DFT results

formula	space group	functional	result
hexagonal Sc5Ge3	P6_3/mcm	DFT-PBE	formation energy -0.85 eV/atom
cubic sodium silicide	P-43n	DFT-r2SCAN	electronic permittivity 7.92; lowest optical vibration at Γ 46 cm⁻¹; highest vibration at Γ, with the longitudinal shift 502 cm⁻¹
hexagonal barium zirconium selenide	P6_3/mmc	DFT-r2SCAN	net magnetic moment 0.00 μB/atom
orthorhombic Cs2PtO2	Immm	DFT-r2SCAN	net magnetic moment 0.00 μB/atom
trigonal CsFeUO5	P-3m1	r2SCAN+U	density 5.77 g/cm³; energy above competing phases 72 meV/atom
cubic Rb2TcBr6	Fm-3m	r2SCAN+rVV10	volume 31.3 Å³/atom
tetragonal NaMnZnAs2	I-4m2	DFT-r2SCAN	volume 21.1 Å³/atom
Nb3Ni	Pm-3n	DFT-r2SCAN	net magnetic moment 0.00 μB/atom